DFT results

We ran DFT-r2SCAN on Na2YBiTe3Se (space group #6) (under biaxial strain of +2% in the (010) plane) and found that its calculated bandgap is 1.90 eV.
We ran vdW-DF3-opt2 on intermetallic Ti4Zn (space group #139) (under biaxial strain of -1.2% in the (100) plane) and found that its calculated bandgap is 0.00 eV.
We ran DFT-HSE06 on barium manganese phosphide (BaMnP) (space group #129) (remark: doubtful: it relaxed to a cell whose proportions differ from the given one's by over 8%) and found that its calculated bandgap is 0.00 eV.
We ran r2SCAN+rVV10 on SnGe3Se2STe (space group Pm) and found that its calculated bandgap is 0.67 eV.
We ran B1WC on InAl3P2As2 (space group #8) and found that its calculated bandgap is 2.22 eV.
When GeSn2SiO8 (space group #35) is calculated with DD-PBE0, the calculated bandgap is 3.97 eV.
We ran DFT-PBEsol on intermetallic RbAu (space group #225) and found that its calculated bandgap is 2.10 eV.
When Cs2RbTlPd2S4 (space group #8) (+3.38% shear deformation between [001] and [010]) is calculated with DFT-r2SCAN, the calculated bandgap is 1.35 eV.
When wurtzite BP (under biaxial strain of -3% in the (0001) plane) is calculated with M06-HF, the calculated bandgap is 4.96 eV. Measurements on unstrained BP (zinc blende, F-43m) find a band gap of 2.0 eV.
When ZnSiN2 (space group #166) is calculated with DFT-r2SCAN, the calculated bandgap is 2.88 eV.
When InAl3Sb2As2 (space group Cm) (-0.8% biaxial strain in the (010) plane) is calculated with DFT-HSE06, the calculated bandgap is 0.71 eV.
We ran DFT-HSE06 on Pb3ZnSeTe3 (space group Amm2) and found that its calculated bandgap is 1.18 eV.
When silver aluminum sulfide (AgAlS2) (space group #166) is calculated with PBE0, the calculated bandgap is 3.32 eV. Experiment gives AgAlS2 (chalcopyrite, I-42d) a band gap of 3.13 eV.
When NaMgAsO4 (space group I-4) is calculated with DFT-HSE06, the calculated bandgap is 5.79 eV.
We ran DFT-HSE06 on intermetallic RuRhAl (space group #63) (using the RuCoAl cell parameters) and found that its calculated bandgap is 0.00 eV.
We ran DFT-HSE06 on Na2H2ClF3 (space group #6) (under biaxial strain of +4.5% in the (001) plane) and found that its calculated bandgap is 6.27 eV.